formula, system, method, remark, result
"TiN(111) terminated by a full O overlayer where the next N plane would sit, with one H per three O", "reaction O-H* + HfCl4 → O-HfCl3* + HCl at a full inhibitor layer of 3-hexyne (bound by hexyne + H* → C6H11*; 3.1 per nm²), less one molecule per cell,, 1.62 nm² of surface per supercell", rev-vdW-DF2//r2SCAN+rVV10, not checked against measurements, "ΔE, separated reactants → adsorbed products -0.48 eV; reaction energy including product desorption, relative to the separated reactants -0.13 eV"
clean W(110), "reaction [C6H5N]H* + MoO2(acac)2 → [C6H5N]MoO2(acac)* + Hacac (MoO2(acac)2 = bis(acetylacetonato)dioxomolybdenum) at a full inhibitor layer of aniline (bound by aniline → C6H6N* + ½ H2; 2.7 per nm²), 10 Pa gas pressure, 1.48 nm² cell", transition-state theory on r2SCAN+rVV10, "not checked against measurements; from a constrained structure, not a true saddle; with estimated vibrations", "log10 of the net turnover frequency in s⁻¹ at 150 °C, neglecting competing reactions -7.2; log10 of the net turnover frequency in s⁻¹ at 250 °C, neglecting competing reactions -3.4; log10 of the net turnover frequency in s⁻¹ at 350 °C, neglecting competing reactions -0.7"
amorphous SiO₂ surface bearing 4.1 OH groups per nm², "reaction Co(CO)3(NO) → Co(CO)2(NO)* + CO at a full inhibitor layer of (dimethylamino)trimethylsilane (bound by SiMe3(NMe2) + H* → SiC3H9* + C2H7N; 2.8 per nm²), less one molecule per cell,, 1.45 nm² of surface per supercell", rev-vdW-DF2//r2SCAN+rVV10, not checked against measurements; one patch of a glass that a learned potential made; the slab has a lower form, "ΔE, separated reactants → adsorbed products 0.96 eV; reaction energy including product desorption, relative to the separated reactants 1.06 eV"
bare Pt(111), "reaction Ru(tmm)(CO)3 → C7H5O3Ru* + H* (by C-H scission; Ru(tmm)(CO)3 = tricarbonyl(trimethylenemethane)ruthenium) at a full inhibitor layer of butylphosphonic acid (bound by BuPO3H2 → PC4H10O3* + ½ H2; 4.8 per nm²), less one molecule per cell,, 1.67 nm² cell", r2SCAN+rVV10, an unconfirmed saddle; the reference layer relaxed to a lower form, d(C–H) of the reacting pair at the TS 1.51 Å; d(H–Pt) of the reacting pair at the TS 1.65 Å; d(C–Pt) of the reacting pair at the TS 2.00 Å
OH-terminated a-MoO₃ (4.1 OH/nm²) as a model for molybdenum native oxide, "reaction [C4H9S]* + Ru(tmm)(CO)3 → [C4H9S]Ru(tmm)(CO)2* + CO (Ru(tmm)(CO)3 = tricarbonyl(trimethylenemethane)ruthenium) at a full inhibitor layer of butanethiol (bound by BuSH + OH* → C4H9S* + H2O; 4.1 per nm²), less one molecule per cell,, 10 Pa gas pressure, 1.46 nm² cell", transition-state theory on HSE06-D3(BJ)//r2SCAN+rVV10, "not checked against measurements; from a constrained structure, not a true saddle; one patch of a glass that a learned potential made; with estimated vibrations", "log10 of the net turnover frequency in s⁻¹ at 150 °C, neglecting competing reactions -15.7; log10 of the net turnover frequency in s⁻¹ at 250 °C, neglecting competing reactions -12.8; log10 of the net turnover frequency in s⁻¹ at 350 °C, neglecting competing reactions -10.8"
"a-HfO₂/O-Co(C₅H₅)* with 6.7 OH nm⁻², formed via O-H* + CoCp2 → O-Co(C₅H₅)* + CpH", "reaction Co(C5H5)* + H2 → CoH(C5H5)* + H* (with that H on an atom that held the fragment), 10 Pa gas pressure, 1.19 nm² cell", transition-state theory on ωB97M-V//r2SCAN+rVV10, "not checked against measurements; one patch of a glass that a learned potential made; the precursor's own reaction is doubtful; the product can fall back, so it assumes a further step that takes 1 s; the reference surface relaxed to a lower form; with estimated vibrations", "log10 of the net turnover frequency in s⁻¹ at 150 °C, neglecting competing reactions -16.5; log10 of the net turnover frequency in s⁻¹ at 250 °C, neglecting competing reactions -15.5; log10 of the net turnover frequency in s⁻¹ at 350 °C, neglecting competing reactions -14.9; log10 of the net turnover frequency in s⁻¹ at 450 °C, neglecting competing reactions -14.5"
clean Ru(0001), "reaction Hf(MeCp)2Me2 → Hf(MeCp)2Me* + Me* (Hf(MeCp)2Me2 = dimethylbis(methylcyclopentadienyl)hafnium), 10 Pa gas pressure, 1.57 nm² cell", transition-state theory on rev-vdW-DF2//r2SCAN+rVV10, this method missed its lab check on sticking probabilities; a higher saddle may lie on the way; a lower path may exist; the adsorbed molecule has a nearly broken bond; with estimated vibrations, "log10 of the surface reaction rate constant relative to the adsorbed state, k in s⁻¹, T = 250 °C 10.7"
"amorphous WO₃ slab with a surface OH density of 4.1 per nm², modeling the native oxide on tungsten", "reaction Mo(PhEt)2 → Mo(PhEt)* + PhEt (Mo(PhEt)2 = bis(ethylbenzene)molybdenum), 10 Pa gas pressure, 1.46 nm² cell", transition-state theory on HSE06-D3(BJ)//r2SCAN+rVV10, "r2SCAN+rVV10 missed its lab check on sticking probabilities; a lower path may exist; an electron probably moves on adsorption; an upper limit; from a constrained structure, not a true saddle; its electronic state is in doubt; one patch of a glass that a learned potential made; the adsorbed molecule is an ion; with estimated vibrations", "Arrhenius activation energy for reaction from the adsorbed state (250 °C) 0.92 eV; log10 of the surface reaction rate constant relative to the adsorbed state, k in s⁻¹, T = 250 °C 2.2"
bare Cu(111), "reaction SiH(NMe2)3 → Si(NMe2)3* + H* (SiH(NMe2)3 = tris(dimethylamino)silane) at a full inhibitor layer of butanethiol (bound by BuSH → C4H9S* + ½ H2; 6.1 per nm²), less one molecule per cell,, 1.48 nm² cell, gas at 10 Pa", transition-state theory on r2SCAN+rVV10, "not checked against measurements; a surface atom is drawn up, over an unknown barrier; from a constrained structure, not a true saddle; the final products' energy is unknown; with estimated vibrations", "log10 of the net turnover frequency in s⁻¹ at 150 °C, neglecting competing reactions -36.4; log10 of the net turnover frequency in s⁻¹ at 250 °C, neglecting competing reactions -29.9; log10 of the net turnover frequency in s⁻¹ at 350 °C, neglecting competing reactions -25.4"
clean Mo(110), "reaction MoF6 → MoF4* + F* + F* at a full inhibitor layer of butanethiol (bound by BuSH → C4H9S* + ½ H2; 5.9 per nm²), 1.54 nm² of surface per supercell", r2SCAN+rVV10, "the inhibitors move aside, over an unknown barrier", Bader charge on the reacting F atom in the transition state -0.69 e
(0001) surface of β-Si₃N₄ bearing 6.0 chlorine atoms and 6.0 NH groups per square nanometer, "MoF6 adsorbed, 10 Pa gas pressure, 1.50 nm² cell", transition-state theory on HSE06-D3(BJ)//r2SCAN+rVV10, not checked against measurements, "log10(equilibrium coverage) of the molecularly adsorbed species at 250 °C, as a fraction of sites and with reactions neglected -9.3"
H–Si(110) (every top-layer Si singly H-terminated), "reaction Si-H* + Hf(MeCp)2Me(OMe) → Si-Me* + HfH(MeCp)2(OMe) (Hf(MeCp)2Me(OMe) = methoxo(methyl)bis(methylcyclopentadienyl)hafnium), 10 Pa gas pressure, 1.25 nm² cell", transition-state theory on HSE06-D3(BJ)//r2SCAN+rVV10, r2SCAN+rVV10 missed its lab check on sticking probabilities; with estimated vibrations, "log10 of the net turnover frequency in s⁻¹ at 150 °C, neglecting competing reactions -18.3; log10 of the net turnover frequency in s⁻¹ at 250 °C, neglecting competing reactions -15.2; log10 of the net turnover frequency in s⁻¹ at 350 °C, neglecting competing reactions -13.2; log10 of the net turnover frequency in s⁻¹ at 450 °C, neglecting competing reactions -11.7"